Calculations on Mn substituting for Ti in Sr2Ti2As2OF2 [I4/mmm] (25% Mn) with LDA yield a mean density of states in a window of roughly ±0.4 eV centred on EF of 0.376 states/eV per atom, a spin polarization near the Fermi level of -9.25 %, a net spin magnetization integrated over the cell of 2.466 Bohr magnetons and a highest spin moment of any atom of 2.517 Bohr magnetons.
With r2SCAN+rVV10, we obtain for a sheet of TaMoS3Te [P2/m] (1 layer) (remark: doubtful) a work function φ of 5.02 eV.
With r2SCAN+D3(BJ), we obtain for a nanosheet of ordered GaTe0.5S0.5 [P-3m1] (4 ML) a calculated band gap of 1.18 eV.
With LDA, we obtain for the (100) surface of Pt7AlGe2 [I4/mmm] (6.0 Å film) a mean density of states in a window of roughly ±0.2 eV centred on EF of 0.439 states/eV per atom.